Computed values

compound; symmetry; system; functional; result
LiSnBr₃; P2₁/m; -; r2SCAN+D3(BJ)-ATM; "lowest optical-branch frequency at the BZ center (negative for an imaginary mode) 25.84 cm-1; direction-averaged optical dielectric constant 4.020; directionally averaged long-wavelength refractive index 2.005"
CdZn₃STe₃; R3m; -; TPSSh; computed direct gap Eg,dir 1.603 eV
Sc₂SbSe; P4/mmm; with the lattice vectors of In₂SbSe; DFT-r2SCAN; "near-Fermi-level density of states (DOS, window half-width ≈ 0.2 eV) 0.587 states/eV per atom; ⟨vF⟩ 4.477 10⁵ m/s"
Au5Se; P-62m; -; DFT-r2SCAN; average volume per atom 18 Å3/atom
K₂Li₂SrP₂; R3̄m; -; DFT-PBEsol; computed band gap 0.0 eV
GaSnSe₃; P3̄1m; -; PBEsol+D3(BJ); ΔHf -0.3 eV atom⁻¹
SrMg₂Pd; R3m; -; DFT-r2SCAN; computed band gap 0.0 eV
Ti₂TaPd; P4/mmm; -; DFT-PBEsol; bulk elastic modulus 166 GPa
WO₃; P2₁/c; [001]–[010] shear strain: +1.2%; DFT-r2SCAN; lowest optical-branch frequency at the BZ center (negative for an imaginary mode) 57.07 cm-1
CoAsO4; C2/m; -; rVV10; "Voigt–Reuss–Hill shear modulus 52.88 GPa; polycrystalline Young's modulus (Hill) 129.9 GPa; Poisson's ratio νH in the Hill approximation 0.228"
MgAl₃; Fmmm; -; r2SCAN+rVV10+SOC; computed band gap 0.0 eV
CaPb2MoO6; C2/m; -; DFT-PBEsol; ΔHf -1.9 eV atom⁻¹